{"compound": "CoCp(CO)2 adsorbed on Co/Si-terminated CoSi(100)", "method": "RPBE//rev-vdW-DF2", "remark": "the same calculation in rev-vdW-DF2 missed its lab check on binding energies", "harmonic free energy of adsorption at 10 Pa (200 °C) [eV]": 0.63, "harmonic free energy of adsorption at 10 Pa (300 °C) [eV]": 0.92, "harmonic free energy of adsorption at 10 Pa (400 °C) [eV]": 1.20}